DFT results

boundary diffusion of Ta in hcp Ru along the (112̄3)[11̄00] symmetric tilt boundary was studied in DFT-PBEsol (remark: the same calculation in r2SCAN missed its lab check; may depend on the cell's width), where its activation energy for migration of the Ta interstitial or interstitialcy along [11̄00] equals 1.62 eV and its activation energy for migration of the Ta interstitial or interstitialcy along [112̄2̄] equals 1.62 eV.